First-principles data

| Crystal | Symmetry | System | Theory | Remark | Result |
|---|---|---|---|---|---|
| corundum (Al2O3) | - | Mg_Al-Cu_i, charge -1, spin 1/2, about C3 symmetry, nucleus: O with 4 Al at 1.92 to 2.05 Å and 1 Cu at 2.18 Å, 3.9 Å from the atom with the most spin, mean of 3 alike | DFT-HSE06 | this charge is never the stable one | isotropic hyperfine interaction with the oxygen-17 nucleus -6.79 MHz; ¹⁷O dipolar hyperfine coupling T (A∥ = a_iso + 2T) -0.82 MHz; oxygen-17 quadrupole coupling constant (QCC) 1.80 MHz; EFG asymmetry parameter η 0.45; Voronoi spin population of the atom 0.004 electrons; s contribution to the site's PAW-sphere spin magnetisation 0.001 electrons |
| m-ZrO2 | - | Te_O center, charge +1, spin 1/2, on the O site with 3 Zr at a mean 2.09 Å, about C1 symmetry, nucleus: O with 4 Zr at 2.18 to 2.30 Å and 1 O at 2.51 Å, 2.88 Å from the atom with the most spin | PBEsol on HSE06 geometries | this charge is never the stable one | isotropic hyperfine interaction with the oxygen-17 nucleus -23.9 MHz; ¹⁷O dipolar hyperfine coupling T (A∥ = a_iso + 2T) -7.08 MHz; Voronoi spin population of the atom 0.056 electrons |
| monoclinic HfO2 | P2_1/c | Sn_Hf-N_i, charge 0, spin 1/2, about C1 symmetry, nucleus: O with 1 Sn at 2.02 Å and 2 Hf at 2.02 to 2.13 Å, 2.76 Å from the atom with the most spin | DFT-HSE06 | - | isotropic hyperfine interaction with the oxygen-17 nucleus -9.12 MHz; ¹⁷O dipolar hyperfine coupling T (A∥ = a_iso + 2T) -3.40 MHz; oxygen-17 quadrupole coupling constant (QCC) -2.66 MHz; EFG asymmetry parameter η 0.49; Voronoi spin population of the atom 0.019 electrons; s contribution to the site's PAW-sphere spin magnetisation 0.001 electrons |
| HfZrO4 | Pc | Fe_Hf center, polar orthorhombic phase, Hf and Zr in alternate (001) planes, charge +1, spin 5/2, about C1 symmetry, nucleus: O with 1 Fe at 2.07 Å, 1 Hf at 2.09 Å and 2 Zr at 2.11 to 2.25 Å, 2.07 Å from the atom with the most spin | PBEsol on HSE06 geometries | a lower, rearranged state exists; not a gapped ground state in this method | isotropic hyperfine interaction with the oxygen-17 nucleus -11.1 MHz; ¹⁷O dipolar hyperfine coupling T (A∥ = a_iso + 2T) -4.07 MHz; oxygen-17 quadrupole coupling constant (QCC) -1.27 MHz; Voronoi spin population of the atom 0.137 electrons |